Computed values

MgO (magnesium oxide) [Pm3̄n], neutral V_{O} center, supercell of 24 atoms | GGA-PBE | mean outward NN displacement Δr around the defect 0.015 Å | largest displacement magnitude among host-lattice atoms 0.053 Å